First-principles data

optB88-vdW predicts that Mo2TeS3 [Cm] (+3% uniaxial strain along [001]) (remark: doubtful: the k-points may have missed a band edge, or a crossing of bands) has an electron effective mass of 0.62 m_e.

r2SCAN+rVV10 predicts that ZrTe2 [Cmc21] has a volume of 31.6 Å³/atom.